formula	system	functional	remark	result
SiMe3(NMe2) adsorbed on bare GaP(110)	coverage 0.80 per nm², intact	RPBE-D3//r²SCAN+rVV10	the same calculation in r2SCAN+rVV10 missed its lab check	E_slab+ads − E_slab − E_ads,free -0.83 eV
(CH₃)₂NNH₂/Mo(110) with 2.3 acac nm⁻² preadsorbed	1.75 nm² cell, acac: acetylacetonate	r²SCAN+rVV10//rev-vdW-DF2	the same calculation in rev-vdW-DF2 missed its lab check on clean surfaces; the layer has a lower arrangement that the search missed	chemisorption or physisorption energy (negative if bound) -1.39 eV
CHF₃ on the bare Y₂O₃(111) surface, bixbyite structure	coverage 0.52 per nm², intact	HSE06-D3//r²SCAN+rVV10	not checked against measurements	E_slab+ads − E_slab − E_ads,free -0.67 eV
OH adsorbed on fluorinated α-Al2O3(0001), with 5.1 terminal F and 5.1 bridging F per nm²	coverage 0.73 per nm², intact	rev-vdW-DF2//r²SCAN+rVV10	not checked against measurements	E_slab+ads − E_slab − E_ads,free -1.08 eV
MoCl5 adsorbed on bare GaN(10-10)	coverage 1.01 per nm², intact	RPBE-D3//r²SCAN+rVV10	not checked against measurements; partly dissociated, with a bond stretched by over 18%; at best metastable, as a reacted form is lower in r2SCAN+rVV10	E_slab+ads − E_slab − E_ads,free -3.84 eV
CH₃ on Al-terminated RuAl(100) with 13.0 F atoms per nm² preadsorbed	1.07 nm² cell	rev-vdW-DF2	this method missed its lab check on clean surfaces; the surface itself rearranges; the layer rearranges into a higher form than its reference, and a lower one may exist	chemisorption or physisorption energy (negative if bound) -1.41 eV; adsorption energy difference from the bare surface (positive if weaker) 0.94 eV
Ru(acac)2(CO)2 adsorbed on Ru(10-11)	acac: acetylacetonate	rev-vdW-DF2	this method missed its lab check	chemisorption or physisorption energy (negative if bound) -4.57 eV; formation energy ΔEf with respect to solid ruthenium and gaseous CH₄, H₂O and H₂ 9.84 eV
CH₂CHCHCH₂/Ir(100)	-	optB88-vdW//rev-vdW-DF2	the same calculation in rev-vdW-DF2 missed its lab check	chemisorption or physisorption energy (negative if bound) -2.94 eV; E_form using CH₄ gas and H₂ gas as references 1.76 eV
hexafluorobutadiene adsorbed on bare wurtzite ZnO(10-10)	coverage 0.75 per nm², intact	HSE06-D3//r²SCAN+rVV10	not checked against measurements; a bond of the surface opens	E_slab+ads − E_slab − E_ads,free -2.00 eV
iPrOH adsorbed on Si(100)-(2×1), with one F on each dimer atom	coverage 0.85 per nm², intact	ωB97M-V//r²SCAN+rVV10	not checked against measurements	E_slab+ads − E_slab − E_ads,free -0.70 eV
ZrCl₄ adsorbed on an α-cristobalite SiO₂(101) slab carrying 4.9 Si-H per nm²	coverage 0.61 per nm², intact	RPBE-D3//r²SCAN+rVV10	not checked against measurements	E_slab+ads − E_slab − E_ads,free -0.30 eV
CH₄ adsorbed on bare 4H-SiC(11-20)	coverage 0.93 per nm², intact	RPBE-D3//r²SCAN+rVV10	the same calculation in r2SCAN+rVV10 missed its lab check	E_slab+ads − E_slab − E_ads,free -0.17 eV
Rh(hfac)(CO)2 adsorbed on Rh(111) precovered with 5.7 NH per nm²	1.57 nm² cell, hfac: hexafluoroacetylacetonate	rev-vdW-DF2	this method missed its lab check on clean surfaces	chemisorption or physisorption energy (negative if bound) -2.76 eV; adsorption energy difference from the bare surface (positive if weaker) 0.63 eV
Hf(NMe2)4 adsorbed on GaAs(110), with one OH on each top Ga and one H on each top As	coverage 0.74 per nm², intact	HSE06-D3//r²SCAN+rVV10	not checked against measurements; the surface is metastable, as it has a lower form; at best metastable, as a reacted form is lower in r2SCAN+rVV10; a bond of the surface opens	E_slab+ads − E_slab − E_ads,free -1.81 eV
CH4 adsorbed on Ge(111), with one H on each top Ge atom	coverage 0.80 per nm², intact	HSE06-D3//r²SCAN+rVV10	not checked against measurements	E_slab+ads − E_slab − E_ads,free -0.12 eV
TaCl₅ on fluorinated anatase TiO₂(101), 5.2 terminal + 5.2 bridging F per nm²	coverage 0.86 per nm², intact	RPBE-D3//r²SCAN+rVV10	not checked against measurements	E_slab+ads − E_slab − E_ads,free -0.48 eV
SiF₃I adsorbed on the Si-terminated Mo₅Si₃(110) surface	-	r²SCAN+rVV10//rev-vdW-DF2	the same calculation in rev-vdW-DF2 missed its lab check	chemisorption or physisorption energy (negative if bound) -0.42 eV; formation energy relative to HF(g), SiH₄(g), HI(g) and H₂(g) -5.15 eV
BF₃ on hydroxylated β-Ga₂O₃(010) with 5.8 μ1-OH and 5.8 bridging OH per nm²	coverage 0.73 per nm², intact	RPBE-D3//r²SCAN+rVV10	not checked against measurements; a bond of the surface opens	E_slab+ads − E_slab − E_ads,free -1.00 eV
aniline adsorbed on fluorinated monoclinic ZrO2(001), with 7.5 bridging F per nm²	coverage 0.93 per nm², intact	r²SCAN+rVV10	not checked against measurements	E_slab+ads − E_slab − E_ads,free -1.53 eV
SiCl₄ on Si-terminated CoSi₂(111) with 16.1 preadsorbed Si atoms per nm²	1.12 nm² cell	rev-vdW-DF2	this method missed its lab check on clean surfaces	chemisorption or physisorption energy (negative if bound) -0.37 eV; adsorption energy difference from the bare surface (positive if weaker) 0.03 eV
Si₂H₆ on Si-terminated NbSi₂(10-12) with 9.1 Cl atoms per nm² preadsorbed	1.53 nm² cell	r²SCAN+rVV10//rev-vdW-DF2	the same calculation in rev-vdW-DF2 missed its lab check on clean surfaces; the surface itself rearranges; the layer rearranges into a lower form than its reference; an adsorbed state may be short-lived; it may split as it lands; the layer has a lower arrangement that the search missed; the search may have missed a lower arrangement of the layer; may include a further rebuilding of the surface	chemisorption or physisorption energy (negative if bound) -0.31 eV
BCl3 adsorbed on β-Si3N4(0001) with 6.0 Si-H and 6.0 NH per nm²	coverage 0.67 per nm², intact	rev-vdW-DF2//r²SCAN+rVV10	not checked against measurements	E_slab+ads − E_slab − E_ads,free -0.52 eV
AlH(CH₃)₂ adsorbate on the RhAl(110) slab with mixed Al–Rh termination and a pre-existing adlayer of 3.0 CH₂CHCH₂ units per nm²	1.01 nm² cell	RPBE//rev-vdW-DF2	the same calculation in rev-vdW-DF2 missed its lab check on clean surfaces	chemisorption or physisorption energy (negative if bound) -1.24 eV
HI adsorbed on Al-terminated Al3Ti(110) precovered with 6.4 I per nm²	1.4 nm² cell	rev-vdW-DF2	this method missed its lab check on clean surfaces; the layer has a lower arrangement that the search missed	chemisorption or physisorption energy (negative if bound) -0.28 eV